First-principles data

Within HSE06, orthorhombic ScPdSi in Pnma, No. 62 is found to have an average DOS within approximately ±0.4 eV of the Fermi level of 0.371 states/eV per atom.

Within PBEsol, the (110) surface of cubic TiMnFeCo in F-43m, No. 216 (8.1 Å film) (remark: doubtful) is found to have a magnetization M of 0.8 μB per atom.

H<sub>i</sub><sup>0</sup> in tetragonal CuAsO<sub>4</sub> in I-4, No. 82 (24-atom cell, from the pure elements) was studied in MACE-MPA-0 (machine-learned potential), where its energy of formation equals -2.0 eV.

Within DD-RSH-CAM, rhombohedral Cs<sub>4</sub>BeP<sub>2</sub> in R-3m, No. 166 is found to have a theoretical largest energy gap near the Fermi level of 2.318 eV and a theoretical highest occupied to lowest unoccupied eigenvalue gap of 2.318 eV.

Within PBEsol, the (10-10) surface of rhombohedral BaHfS<sub>3</sub> in R-3c, No. 167 (4.1 Å film) is found to have an electron affinity of 3.7 eV.

Within HSE06, orthorhombic RaAg<sub>2</sub>SiSe<sub>4</sub> in I222, No. 23 is found to have an E<sub>f</sub> of -0.9 eV/atom.

monoclinic Ru<sub>2</sub>Rh<sub>3</sub>Pt<sub>2</sub> in C2/m, No. 12 was studied in LDA, where its theoretical energy band gap equals 0.0 eV.

Within r²SCAN, the (010) surface of MgInBr3 in Pnma (3.9 Å film) is found to have an ionisation energy of 6.4 eV.

Ni<sub>Fe</sub> in tetragonal Nb<sub>2</sub>FeB<sub>2</sub> in P4/mbm, No. 127 (1 in 6) was studied in HSE06, where its average DOS within approximately ±0.4 eV of the Fermi level equals 0.240 states/eV per atom, its spin polarization ratio near the Fermi energy equals -5.85 %, its total spin moment m<sub>s</sub> of the cell equals 11.84 μB and its maximum site-projected spin moment equals 2.941 μB.

A neutral P vacancy (next to 4 Al) in InAl2N2P in Cm (36-atom cell, from the pure elements) was studied in r²SCAN, where its energy of formation equals 3.4 eV.

Ge substituting for O (6-fold site) in hexagonal La2O3 in P-3m1 (1 in 18) was studied in HSE06, where its ΔE<sub>sub</sub> equals 8.2 eV.

Within r²SCAN-L, the (001) surface of monoclinic Ca<sub>8</sub>Mg<sub>2</sub>Rh in C2/m, No. 12 (13.4 Å film) is found to have an E<sub>vac</sub> − E<sub>F</sub> of 2.9 eV.